DFT results

## rhombohedral KCl3 (space group R-3m)
DFT (LDA) results
cell volume per atom: 35.0 Å3/atom

## tetragonal RbCsMgBrCl3 (space group I4mm), +3% (001) biaxial strain, out-of-plane dimension fixed
DD-r2SCANH results
calculated min. direct gap: 7.789 eV